Y substituting for Al at the (10-14) twin boundary in corundum Al2O3, q = 0, 1 solute atom per 0.67 nm² | DD-PBE0 (remark: not checked against measurements) | lowest segregation energy, referenced to a substitutional site in bulk Al₂O₃ (negative values favour segregation) -2.17 eV